r2SCAN gives the (041) surface plane of Ru5Si3 (Pbam) a surface energy of 2.18 J/m².
r2SCAN predicts that the (111) surface plane of SnZr3O8 (P-43m) has a surface energy of 1.29 J/m².
r2SCAN+rVV10 gives the (112) surface plane of ordered Hg0.5Zn0.5Te (P-4m2) a surface energy of 0.33 J/m².
r2SCAN predicts that the (10-1) surface plane of AgGaSe2O8 (C2/m) has a surface energy of 0.40 J/m².